DFT results

At the r2SCAN+rVV10 level, ZnIn3AsSe4 (P1, no. 1) shows a volume per atom of 27.3 A^3/atom.